MgPbSn2Te4 (P2/m, No. 10), (001) biaxial strain, ε_∥ = +4.5%, ε_⊥ = 0
functional: r2SCAN meta-GGA
mean nearest-neighbour (NN) spacing: 3.209 Å
minimum first-shell coordination distance d_min of Pb: 3.285 Å
largest Pb–ligand distance in the first coordination shell: 3.294 Å